Computed values

compound, symmetry, theory, remark, theoretical energy band gap [eV], experiment
NeAs4XeO6, Cm, HSE06, -, 5.53, -
RuTeS, P2_13, r²SCAN+rVV10, -, 0.70, -
LiCa, Pm-3m, PBEsol, -, 0.00, -
MgMoO4·H2O, Fddd, r2SCAN, -, 4.72, -
CsCl-type TlI, -, HSE06, -, 2.21, TlI (Cmcm): band gap 2.79 eV
hexagonal BN, -, HSE06, -, 5.52, "band gap 6.4 eV (hexagonal, approximate)"
NaSr3TaO6, R-3c, r2SCAN, -, 4.40, -
KPaIr2, Fm-3m, r2SCAN, -, 0.00, -
PrNiH3, Cmcm, r2SCAN, 4f levels left out, 0.00, -
Sr3Ti2Nb2O12, R3, HSE06, -, 3.58, -
Pb7BeI16, Cm, rev-vdW-DF2, -, 2.20, -
BaGa2H2, P-3m1, HSE06, -, 0.00, -
Na2PbF6, P4_2/mnm, HSE06, -, 5.68, -
Pt3Cd, Pm-3m, PBE, -, 0.00, -
Rb4SiO4, I-4, r2SCAN, -, 2.82, -
NaZnGaF6, Pc, r2SCAN, -, 5.38, -